Computed values

[DFT (LDA)] KLaS2 (R-3m), (11-20) surface, 6.4 Å film: electron affinity = 2.6 eV
[r²SCAN+SOC] V10Si6C (P-31m): density of states within about 0.4 eV of the Fermi level = 0.657 states/eV per atom